With DFT-r2SCAN, we obtain for Cu3 Sr1 Zn2 (space group No. 191) a formation enthalpy of -0.1 eV/atom.
Calculations on Na2 O2 Zn1 (space group No. 72) with DFT-r2SCAN yield a formation enthalpy of -1.5 eV/atom. As measured, Na2 O2 Zn1 (phase not stated) has a formation enthalpy of -188 kcal/mol, or -1.63 eV/atom (298 K).
With DFT-r2SCAN, we obtain for Ni4 Sb1 Sm1 (space group No. 65) a formation enthalpy of -0.4 eV/atom.
With DFT-r2SCAN, we obtain for Si4 Ta1 W1 (space group No. 180) a formation enthalpy of -0.3 eV/atom.